Simulation summary

With DFT (r2SCAN), we obtain for ordered AlSb0.125As0.875 (F-43m) (remark: without LO-TO splitting) a highest zone-center phonon frequency of 394 cm-1.
Calculations on Y(SeO3)F (P21/m) with DFT (r2SCAN) (remark: without LO-TO splitting) yield a highest zone-center phonon frequency of 866 cm-1.
Calculations on Zr3O3N2 (Cmcm) with DFT (r2SCAN) (remark: without LO-TO splitting) yield a highest zone-center phonon frequency of 708 cm-1.
With DFT (r2SCAN), we obtain for CaMnOSe (Cmc21) (remark: without LO-TO splitting) a highest zone-center phonon frequency of 528 cm-1.